When RbK2Cu3P2 [R-3m] (+0.75% uniaxial strain along [11-20]) is calculated with PET-OMat-S+D3(BJ) (machine-learned potential), the mean atomic volume is 22.7 Å³ per atom.